Task: estimate the rev-vdW-DF2 result for an ordered monolayer of the carboxylic acid C12H24O2 (R-COOH → RCOO* + ½ H2, R = undecyl) on pristine (0001) facet of Ru (remark: this kind of calculation missed its lab check).
Answer: packing density with the lowest energy per molecule (out of 3.97, 4.54 and 5.29) 4.54 molecules/nm²